{"compound": "orthorhombic Pd₃Rb₂S₄", "space_group": "#69", "method": "r²SCANh", "theoretical E_g [eV]": 2.0}